Simulation summary

r²SCAN+rVV10 run on ScKSe₂ (space group R-3m) finished: calculated density = 3.91 g cm⁻³, formation energy ΔE_cp relative to the most competing phases = -141 meV per atom, atomization energy per atom = 4.53 eV per atom
r²SCAN+rVV10 run on LuTlTe₂ (space group R-3m) finished: calculated density = 7.94 g cm⁻³, formation energy ΔE_cp relative to the most competing phases = -51 meV per atom [experiment: density 7.73 g/cm³ (α-NaFeO2 type, X-ray density)]
r²SCAN+U run on alpha-FeSO4 (space group Cmcm) finished: calculated density = 3.62 g cm⁻³, formation energy ΔE_cp relative to the most competing phases = -65 meV per atom [experiment: density 3.65 g/cm³ (α, CrVO4 type, powder, X-ray density)]
r²SCAN+U run on CrO (space group Cmcm) finished: calculated density = 4.73 g cm⁻³, formation energy ΔE_cp relative to the most competing phases = 243 meV per atom
r2SCAN run on AgBaP (space group P-6m2) finished: calculated density = 5.83 g cm⁻³, atomization energy per atom = 3.63 eV per atom
r2SCAN run on Mn₃HoN₃ (space group Cm) finished: calculated density = 7.12 g cm⁻³, formation energy ΔE_cp relative to the most competing phases = 128 meV per atom, density of states at the Fermi level = 0.17 per eV per atom
r2SCAN run on Cd₂AgF₆ (space group C2/m) finished: calculated density = 6.22 g cm⁻³, formation energy ΔE_cp relative to the most competing phases = 17 meV per atom, atomization energy per atom = 3.23 eV per atom
r2SCAN run on Sn₃Mn₂Ti₃ (space group Cmcm) finished: calculated density = 6.92 g cm⁻³, atomization energy per atom = 4.00 eV per atom, density of states at the Fermi level = 0.676 per eV per atom
rev-vdW-DF2 run on Bi₂O₃ (space group R-3c) finished: calculated density = 9.52 g cm⁻³, formation energy ΔE_cp relative to the most competing phases = 29 meV per atom [experiment: Bi2O3 (bismite, P21/c): density 9 g/cm³]
r2SCAN run on A-type La₂O₃ finished: calculated density = 6.58 g cm⁻³, formation energy ΔE_cp relative to the most competing phases = -448 meV per atom, atomization energy per atom = 6.96 eV per atom [experiment: density 6.565 g/cm³ (hexagonal), cohesive energy 6.98 eV per atom (atomization enthalpy at 298 K, from measured heats, thermochemical cycle)]
r²SCAN+rVV10 run on Y₂CaI₆ (space group P312) finished: calculated density = 4.69 g cm⁻³, atomization energy per atom = 3.71 eV per atom, density of states at the Fermi level = 0.411 per eV per atom
r²SCAN+rVV10 run on Ag₃SbTe₃ (space group R3c) finished: calculated density = 6.89 g cm⁻³, formation energy ΔE_cp relative to the most competing phases = 52 meV per atom, atomization energy per atom = 2.88 eV per atom
PBE run on OsTa₃ (space group Fm-3m), spin-unpolarized finished: calculated density = 17.96 g cm⁻³, atomization energy per atom = 8.47 eV per atom, density of states at the Fermi level = 0.44 per eV per atom
r2SCAN run on Pt₂Ta₅Ge (space group I4/mcm) finished: calculated density = 16.83 g cm⁻³, formation energy ΔE_cp relative to the most competing phases = 72 meV per atom, atomization energy per atom = 7.32 eV per atom, density of states at the Fermi level = 0.81 per eV per atom
r2SCAN run on MnLiF₄ (space group I4₁md) finished: calculated density = 3.44 g cm⁻³, atomization energy per atom = 4.36 eV per atom
r2SCAN run on tetragonal Nb₄N₃ finished: calculated density = 8.25 g cm⁻³, formation energy ΔE_cp relative to the most competing phases = 77 meV per atom, atomization energy per atom = 6.86 eV per atom, density of states at the Fermi level = 0.35 per eV per atom [experiment: NbN0.75 (alloy, γ, I4/mmm): density 8.32 g/cm³ (pycnometric)]
r²SCAN+U run on TiNi₂Na₂O₅ (space group P-1) finished: calculated density = 4.77 g cm⁻³, formation energy ΔE_cp relative to the most competing phases = 82 meV per atom
r2SCAN run on LaCO (space group C2/m) finished: calculated density = 5.34 g cm⁻³, formation energy ΔE_cp relative to the most competing phases = 34 meV per atom, atomization energy per atom = 6.92 eV per atom
r2SCAN run on MoV₂ (space group Fmmm) finished: calculated density = 7.81 g cm⁻³, formation energy ΔE_cp relative to the most competing phases = 33 meV per atom, atomization energy per atom = 5.06 eV per atom, density of states at the Fermi level = 1.04 per eV per atom
r²SCAN+U run on LiNiCrB₂O₆ (space group R3) finished: calculated density = 4.12 g cm⁻³
r2SCAN run on ZrTeCl₂ (space group Pnma) finished: calculated density = 3.83 g cm⁻³, formation energy ΔE_cp relative to the most competing phases = 53 meV per atom, atomization energy per atom = 4.30 eV per atom
r2SCAN run on CrKPO₄ (space group Pmn2₁) finished: calculated density = 2.92 g cm⁻³, atomization energy per atom = 5.02 eV per atom
r²SCAN+rVV10 run on BaLaPS (space group Pnma) finished: calculated density = 4.58 g cm⁻³, formation energy ΔE_cp relative to the most competing phases = 196 meV per atom, atomization energy per atom = 5.21 eV per atom
r2SCAN run on TlCs₃ICl₅ (space group F-43m) finished: calculated density = 3.71 g cm⁻³, atomization energy per atom = 2.83 eV per atom
r²SCAN+D4 run on I₂O₅ (space group Cc) finished: calculated density = 4.87 g cm⁻³ [experiment: I2O5 (P21/c): density 4.98 g/cm³ (298 K)]
r²SCAN+rVV10 run on SmLiSe₂ (space group P-3m1) finished: calculated density = 5.40 g cm⁻³, formation energy ΔE_cp relative to the most competing phases = 48 meV per atom
r2SCAN run on TlZr₂Mg (space group P4/mmm) finished: calculated density = 7.78 g cm⁻³, atomization energy per atom = 3.92 eV per atom, density of states at the Fermi level = 0.83 per eV per atom
r2SCAN run on TaThAlO₆ (space group Cm) finished: calculated density = 7.62 g cm⁻³, formation energy ΔE_cp relative to the most competing phases = 53 meV per atom, atomization energy per atom = 7.32 eV per atom
HSEsol run on Li2BaAs2 (space group P4/mmm) finished: calculated density = 4.47 g cm⁻³, formation energy ΔE_cp relative to the most competing phases = 106 meV per atom
r2SCAN run on In₅RhTb (space group P4/mmm) finished: calculated density = 8.70 g cm⁻³, formation energy ΔE_cp relative to the most competing phases = -26 meV per atom, density of states at the Fermi level = 0.32 per eV per atom
r2SCAN run on SrCuSF (space group Cmcm) finished: calculated density = 4.19 g cm⁻³, formation energy ΔE_cp relative to the most competing phases = 88 meV per atom, atomization energy per atom = 4.60 eV per atom
r2SCAN run on Na₂O₂ (space group P6₃/mmc) finished: calculated density = 2.65 g cm⁻³, formation energy ΔE_cp relative to the most competing phases = 15 meV per atom, atomization energy per atom = 3.14 eV per atom [experiment: Na2O2 (hexagonal, P-62m): density 2.6 g/cm³]